Simulation summary

- ZnAg$_{2}$ (No. 139), substitutional Au on the Zn site, on 1 of 9 sublattice sites: DFT (PBE) density of states within about 0.4 eV of the Fermi level 0.266 states/eV per atom
- WTaSe$_{4}$ (No. 187), substitutional P on the Se site (next to 3 W), on 1 of 16 sublattice sites: PBE+D3(BJ) lattice constant a 3.354 Å, lattice constant c 12.55 Å, mean distance from the doped site to its 3 nearest neighbours 2.420 Å, change in volume per atom -1.031 %
- K2Na3Cl5 (I4/mmm): r2SCAN meta-GGA elastic Debye temperature 277.4 K
- Sc8InGaAl2N12 (P-1), neutral Sc vacancy (site 1 of 4), 24-atom cell, from the pure elements: DFT (PBE) (remark: doubtful) formation energy 8.8 eV
- WC-type NbN, neutral interstitial H, 36-atom supercell at -0.8% (0001) epitaxial strain: DFT (PBE) largest shift of a host atom 0.059 Å
- GaInSe$_{2}$ (No. 160): revPBE+D3(BJ) volume 26 Å³ per atom
- NbYO$_{4}$ (No. 4): DFT (PBEsol) shortest distance between two atoms 1.922 Å
- CoRuSi$_{2}$ (No. 123): DFT (PBE) bulk modulus 234 GPa